DFT results

r2SCAN predicts that ZnMg2N2 (Ibca) has a magnetization M of 0.0 Bohr magnetons per atom.
anisotropic Eliashberg theory in r2SCAN predicts that ScSe (scandium monoselenide) (P63/mmc) (spin-orbit: if heavy) has an anisotropic Migdal–Eliashberg critical temperature Tc (r²SCAN, SOC-corrected where applicable) of 0.1 K.
r2SCAN+U gives delafossite CuSmO2 (temperature: 300) a lattice thermal conductivity along the most conductive direction at room temperature (BTE, r2SCAN+U) of 14.42 W/m-K, an orientation-averaged κph at room temperature with all elements monoisotopic (Boltzmann transport, r2SCAN with a Hubbard U correction) of 14.42 W/m-K, a four-phonon scattering fraction for heat-carrying modes at room temperature from the Boltzmann transport equation with r2SCAN+U of 20.6 %, a thermal-conductivity-weighted median phonon mean free path Λ50 at room temperature (Boltzmann transport, r2SCAN with Hubbard U) of 135.8 nm, an a-axis lattice thermal conductivity κ_lat at room temperature (r2SCAN+U, phonon BTE) of 13.53 W/m-K and a lattice thermal conductivity along the b axis at room temperature (BTE, r2SCAN+U) of 13.53 W/m-K.
PBEsol gives Mo2V3Ge3 (P63/mcm) an enthalpy of formation of -0.2 eV atom⁻¹.